Calculated properties

crystal & space group & case & method & ionization potential (IP) [eV] \\
\hline
MnSe2O5 & C2/c & (001) surface, 10.2 Å film & LDA & 5.02 \\